Calculated properties

* Al4As3N in Pm-3m: DFT (LDA) (remark: doubtful: the cell and its end members may not have kept one structure) energy of mixing from AlN and AlAs in the Fm-3m structure 522.7 meV/atom